First-principles data

Compound & Space group & System & experimental value & Theory & Result \\
\hline
Nb2SiO5 & P63/mmc & - & - & DFT-r2SCAN & volumetric mass density 5.61 g/cm3; signed distance to the hull of all other phases (positive above) 351 meV/atom; cohesive energy 6.37 eV/atom; DOS at E_F 0.04 per eV per atom \\
Mg₃ZrO₅ & C2/m & non-spin-polarized & - & DFT-r2SCAN & volumetric mass density 4.00 g/cm3; cohesive energy 5.86 eV/atom \\
Ti₃CoB & Pm3̄m & - & - & DFT-r2SCAN & volumetric mass density 4.71 g/cm3; signed distance to the hull of all other phases (positive above) 516 meV/atom; cohesive energy 5.00 eV/atom; DOS at E_F 0.77 per eV per atom \\
Sc2Si & P-62m & - & - & DFT-r2SCAN & volumetric mass density 3.21 g/cm3; signed distance to the hull of all other phases (positive above) 34 meV/atom; cohesive energy 4.93 eV/atom; DOS at E_F 0.50 per eV per atom \\
Ba₂MnAlN₃ & P1̄ & - & - & DFT-r2SCAN & volumetric mass density 5.62 g/cm3; signed distance to the hull of all other phases (positive above) 102 meV/atom; cohesive energy 4.52 eV/atom \\
Co2ClF3 & P2/m & - & - & r2SCAN+U+rVV10 & volumetric mass density 4.38 g/cm3; signed distance to the hull of all other phases (positive above) 30 meV/atom \\
Ni5Pd4 & I4/mmm & - & - & DFT-r2SCAN & volumetric mass density 10.49 g/cm3; signed distance to the hull of all other phases (positive above) 31 meV/atom; cohesive energy 4.39 eV/atom; DOS at E_F 1.12 per eV per atom \\
NiAl₂ZrN₄ & R3m & - & - & DFT-r2SCAN & volumetric mass density 5.01 g/cm3; signed distance to the hull of all other phases (positive above) 145 meV/atom; cohesive energy 5.78 eV/atom \\
Sc2Mn3Ge & Ama2 & - & - & DFT-r2SCAN & volumetric mass density 5.40 g/cm3; signed distance to the hull of all other phases (positive above) 66 meV/atom; cohesive energy 3.97 eV/atom; DOS at E_F 0.64 per eV per atom \\
LaW2As5 & P21/c & - & - & r2SCAN+rVV10 & volumetric mass density 8.71 g/cm3; signed distance to the hull of all other phases (positive above) 90 meV/atom; cohesive energy 4.99 eV/atom; DOS at E_F 0.25 per eV per atom \\
CeTm2O4 & I4/mmm & - & - & r2SCAN+U & volumetric mass density 9.23 g/cm3; signed distance to the hull of all other phases (positive above) 211 meV/atom; DOS at E_F 0.16 per eV per atom \\
SnSb₂Se₃S & Immm & - & - & r2SCAN+rVV10 & volumetric mass density 5.75 g/cm3; signed distance to the hull of all other phases (positive above) 148 meV/atom; cohesive energy 3.10 eV/atom; DOS at E_F 0.22 per eV per atom \\
CuAuTa₂Se₅ & C2/m & - & - & r2SCAN+rVV10 & volumetric mass density 8.66 g/cm3; signed distance to the hull of all other phases (positive above) 51 meV/atom; cohesive energy 4.89 eV/atom; DOS at E_F 0.21 per eV per atom \\
SiO & I4/mcm & - & SiO (phase not stated): density 2.1 g/cm³ & DFT-r2SCAN & volumetric mass density 2.09 g/cm3; signed distance to the hull of all other phases (positive above) 345 meV/atom; cohesive energy 5.68 eV/atom \\
RuVO₄ & Cc & - & - & r2SCAN+U & volumetric mass density 5.82 g/cm3; DOS at E_F 0.125 per eV per atom \\
Ni₃MnO₆ & R3 & - & - & r2SCAN+U & volumetric mass density 5.85 g/cm3; signed distance to the hull of all other phases (positive above) 26 meV/atom \\